First-principles data

| crystal | symmetry | functional | remark | bulk modulus divided by modulus of rigidity | longitudinal acoustic velocity [km/s] | transverse speed of sound [km/s] | average sound speed v_avg [km/s] | Debye temperature [K] | theoretical minimum κL [W/m-K] |
|---|---|---|---|---|---|---|---|---|---|
| Y₂Pt₄GeSi₃ | #115 | r²SCAN | metallic, and in good metals electrons carry most of the heat | 3.90 | 4.53 | 1.98 | 2.24 | 257 | 0.70 |
| Bi₃MnSe₆ | #146 | r²SCAN+rVV10 | metallic, and in good metals electrons carry most of the heat | 4.89 | 3.16 | 1.27 | 1.44 | 141 | 0.34 |